First-principles data

At the rev-vdW-DF2 level, the reaction Ru(acac)2(CO)2(g) + 25 O3(g) → Ru(s) + 12 CO2(g) + 25 O2(g) + 7 H2O(g) (acac: acetylacetonate) (remark: this method missed its lab check, putting depositions too far uphill) shows an electronic reaction energy of -84.06 eV, a reaction free energy with each gas at 1 bar (200 °C) of -96.02 eV, a reaction free energy with each gas at 1 bar (300 °C) of -98.58 eV and a reaction free energy with each gas at 1 bar (400 °C) of -101.07 eV.

According to rev-vdW-DF2, the reaction Mo(C6H6)(CO)3(g) + 3/2 H2O2(g) → Mo(s) + C6H6(g) + 3 CO2(g) + 3/2 H2(g) (remark: this method missed its lab check, putting depositions too far uphill) has an electronic reaction energy of -5.14 eV, a reaction free energy with each gas at 1 bar (200 °C) of -7.05 eV, a reaction free energy with each gas at 1 bar (300 °C) of -7.39 eV and a reaction free energy with each gas at 1 bar (400 °C) of -7.72 eV.

At the RPBE//rev-vdW-DF2 level, the reaction 3/2 [RhCl(CO)2]2(g) + 11/4 Si2H6(g) → Rh3Si4(s) + 3/2 SiCl2(g) + 6 CO(g) + 33/4 H2(g) (remark: this method missed its lab check, putting depositions too far uphill) shows an electronic reaction energy of -0.28 eV, a reaction free energy with each gas at 1 bar (200 °C) of -7.62 eV, a reaction free energy with each gas at 1 bar (300 °C) of -9.00 eV and a reaction free energy with each gas at 1 bar (400 °C) of -10.37 eV.

According to RPBE//rev-vdW-DF2, the reaction Ir(cod)Cp(g) + 26 HCOOH(g) → Ir(s) + 39 CO(g) + 43/2 H2(g) + 13 H2O(g) (cod: 1,5-cyclooctadiene) (remark: this method missed its lab check, putting depositions too far uphill) has an electronic reaction energy of 34.30 eV, a reaction free energy with each gas at 1 bar (200 °C) of -4.03 eV, a reaction free energy with each gas at 1 bar (300 °C) of -10.64 eV and a reaction free energy with each gas at 1 bar (400 °C) of -17.27 eV.

According to rev-vdW-DF2, the reaction Rh(acac)(cod)(g) + 11 HCOOH(g) → Rh(s) + 24 CO(g) + 41/2 H2(g) (acac: acetylacetonate, cod: 1,5-cyclooctadiene) (remark: this method missed its lab check, putting depositions too far uphill) has an electronic reaction energy of 30.85 eV, a reaction free energy with each gas at 1 bar (200 °C) of 3.70 eV, a reaction free energy with each gas at 1 bar (300 °C) of -0.83 eV and a reaction free energy with each gas at 1 bar (400 °C) of -5.39 eV.

According to rev-vdW-DF2, the reaction Ni(CO)₄(g) + 2 SiH₃CH₃(g) → NiSi₂(s) + 4 CO(g) + 2 H₂(g) + 2 CH₄(g) (remark: this method missed its lab check, putting depositions too far uphill) has an electronic reaction energy of 0.92 eV, a reaction free energy with each gas at 1 bar (200 °C) of -2.08 eV, a reaction free energy with each gas at 1 bar (300 °C) of -2.67 eV and a reaction free energy with each gas at 1 bar (400 °C) of -3.25 eV.